Computed values

Compound	Case	Method	Remark	Work function shift relative to the uncoated surface [eV]
Mo(110) (clean surface)	ordered monolayer of the carboxylic acid C13H10O2 (R-COOH → RCOO* + ½ H2, R = biphenyl-4-yl), 4.09 molecules per nm², 2 per cell	r²SCAN+rVV10 on rev-vdW-DF2 geometries	this kind of calculation missed its lab check; such changes were mostly too negative; a carboxylate has bent over, and binds through its carbon too	-0.98
Cu(111) (clean surface)	ordered monolayer of the phosphonic acid C18H39O3P (R-PO(OH)2 → RPO3* + H2, R = octadecyl), 4.55 molecules per nm², 1 per cell	r²SCAN+rVV10 on rev-vdW-DF2 geometries	this kind of calculation missed its lab check; such changes were mostly too negative	-1.15